Calculated properties

crystal & symmetry & method & result \\
\hline
tetragonal ScHf2Ir9 & P4/mmm & r²SCAN & density of states at the Fermi level 0.91 per eV per atom \\
trigonal Ba2AgSn6 & P-3m1 & r²SCAN & bare conduction-electron plasma energy Ep 4.32 eV; minimum unscreened plasma energy over polarizations 2.81 eV; ħω of the lowest plasmon 11.28 eV; localised surface plasmon Q factor (−ε1/ε2) for 633 nm light 0.19; solar absorptivity of the opaque material 36 %; visible light transmission (VLT) through a 10 nm film 23 % \\
monoclinic MnNi4Ge & C2/m & r²SCAN & B0 187 GPa \\
monoclinic C3H3CsN2O3S & P21/c & r²SCAN+rVV10 & Cs 5p PDOS per atom integrated over occupied states 6.0; occupied Cs 5p band centre relative to the VBM -5.76 eV; C 2p PDOS per atom integrated over occupied states 2.9; occupied C 2p band centre relative to the VBM -4.36 eV; O 2p PDOS per atom integrated over occupied states 4.9; occupied O 2p band centre relative to the VBM -2.59 eV \\
hexagonal Na3Sr3Bi2Sb & P-62m & r²SCAN shifted to the HSE06 gap+SOC & theoretical onset energy in excess of the band gap Eg 0.17 eV; optical absorption edge at 10 μm⁻¹ (direct transitions only) 1.84 eV; direct absorption coefficient at 589 nm 25 per μm; ideal solar cell efficiency for a 0.5 μm thick absorber with direct absorption only 22.8 % \\
orthorhombic CaCu & Cmcm & r²SCAN & 44 component of the elastic stiffness tensor in Voigt notation 25.1 GPa; 55 component of the elastic stiffness tensor in Voigt notation 21.2 GPa; 66 component of the elastic stiffness tensor in Voigt notation 25.7 GPa \\
NdZnPO & R-3m & r²SCAN & Vzz(O) -1.25 ×10²¹ V/m²; EFG asymmetry parameter η at the O site 0.00; modulus of the oxygen nuclear quadrupole coupling e²Qq/h 0.773 MHz; max. NQR freq. (O) 0.232 MHz \\
tetragonal RbCmTe4 & P4/nbm & r²SCAN+rVV10 & electron effective mass 0.78 m_e \\
hexagonal YAuS2 & P63/mmc & HSE06 & theoretical minimum vertical gap between the valence and conduction bands 3.00 eV; theoretical fundamental gap including spin–orbit effects 2.42 eV; theoretical min. direct gap (incl. SOC) 2.86 eV \\
C8H12Br2O4 & P21/c & r²SCAN+rVV10 & closest C–H contact distance 1.08 Å; closest C–O contact distance 1.21 Å; closest C–Br contact distance 1.99 Å \\
cubic BiCu3O4 & Pm-3n & r²SCAN+U & volume per atom 12 Å3/atom \\
monoclinic Ca2CuGe2 & C2/m & r²SCAN & 44 component of the elastic stiffness tensor in Voigt notation 49.3 GPa; 55 component of the elastic stiffness tensor in Voigt notation 42.0 GPa; 66 component of the elastic stiffness tensor in Voigt notation 45.1 GPa; 15 component of the elastic stiffness tensor in Voigt notation 3.1 GPa; 25 component of the elastic stiffness tensor in Voigt notation 4.6 GPa; 35 component of the elastic stiffness tensor in Voigt notation 4.2 GPa \\